First-principles data

Q: What does LDA give for NaLiTa₂O₆ (R3)?
A: The hole mass (harmonic mean over directions) is 2.401 m_e.

Q: What does LDA give for a 2D sheet of NbS₂ (double layer, 180° relative rotation, S facing a hollow of the other layer)?
A: The density of states within about 0.2 eV of the Fermi level is 0.818 states/eV per atom.

Task: estimate the optB88-vdW result for CoPtGeSi (P4mm) (remark: doubtful: it includes the strain energy of another functional's geometry).
Answer: formation energy -0.18 eV per atom

Q: What does PBEsol give for Ni₃SeS (R3) (periodic 1/1 multilayer)?
A: The density is 6.995 g/cm³, the mean distance to the nearest neighbour is 2.255 Å, the lattice constant a is 5.793 Å, the lattice constant c is 7.036 Å, the mean distance from S to its 6 nearest neighbours is 2.240 Å and the mean distance from Se to its 6 nearest neighbours is 2.349 Å.

Task: estimate the PBE+D3(BJ) result for a sheet of SbBiSeTe2 (remark: doubtful).
Answer: ionization potential 5.09 eV

Task: estimate the Stillinger-Weber (force field) result for Cd4TeSSe2 (P3m1) (1 + 1 superlattice).
Answer: shear modulus (Hill average) 28.32 GPa, Young's modulus (Hill average) 71.66 GPa, highest zone-centre vibration of the computed cell 351.8 cm⁻¹, Poisson's ratio (Hill average) 0.265, longitudinal speed of sound in a polycrystal 3.975 km/s and transverse speed of sound in a polycrystal 2.246 km/s

Q: What does LDA give for FePdNiPt (P4/mmm) (periodic 2/2 multilayer) (remark: doubtful: it includes the strain energy of another functional's geometry)?
A: The formation energy is -0.03 eV per atom.

Task: estimate the PBEsol result for SnPbSi₄Ge₆ (Pmm2) (periodic 2/2 multilayer).
Answer: density 5.077 g/cm³, mean distance to the nearest neighbour 2.441 Å, lattice constant a 4.059 Å, lattice constant b 12.23 Å, lattice constant c 11.52 Å and mean distance from Sn to its 4 nearest neighbours 2.626 Å

Task: estimate the PBE result for VCrMo₂N₄ (P-3m1) (periodic 1/1 multilayer) (remark: doubtful).
Answer: calculated band gap 0.00 eV

Task: estimate the rVV10 result for a 2D sheet of ScGe₂SbS₅ (2L, parallel orientation, S eclipsing S).
Answer: calculated band gap 0.00 eV

Task: estimate the PBE result for K4Cl2IBr (P2/c) (2 + 2 superlattice).
Answer: volume 37.0 Å³ per atom

Task: estimate the PBEsol result for Mn2SbAs (P-3m1) (4 + 4 superlattice).
Answer: formation energy -0.08 eV per atom